With LDA, we obtain for PtCo2 in Fd-3m a net magnetic moment of 1.26 μB per atom. Calculations on Al7P4Sb3 in R3m with TPSS yield a theoretical band gap of 0.28 eV.